## Sc3Ru2Au (space group P4/mmm), (101) surface, 12.3 Å film
PBEsol results
specific surface energy: 2.17 J/m²

## Cs2AuMnBr6(100) (space group I4/mmm), 7.7-Å-thick slab
PET-OMat-S (machine-learned potential) results
specific surface energy: 0.05 J/m²

## VTi3C3N (space group R3m), (11-20) surface, 6.0 Å film
HISS results
remark: doubtful: it includes the strain energy of another functional's geometry
specific surface energy: 3.67 J/m²

## Hf2Ta2C3 (space group R3m), (11-20) surface, 8.0 Å film
r2SCAN results
specific surface energy: 3.30 J/m²

## ordered Zr0.5Ti0.5PtSi(010) (space group Pmc2_1), 22.3-Å-thick slab
MACE-MPA-0 (machine-learned potential) results
specific surface energy: 2.05 J/m²

## Ag2CuSnTe4(100) (space group I-42m), 15.3-Å-thick slab
HSE06 results
remark: doubtful: it includes the strain energy of another functional's geometry
specific surface energy: 0.39 J/m²

## RbLi2InCl6 (space group R-3), (11-20) surface, 9.6 Å film
PET-OMAD-S+D3(BJ) (machine-learned potential) results
specific surface energy: 0.34 J/m²

## MnFe3PtPd(110) (space group Pmm2), 4.3-Å-thick slab
PBEsol results
specific surface energy: 2.29 J/m²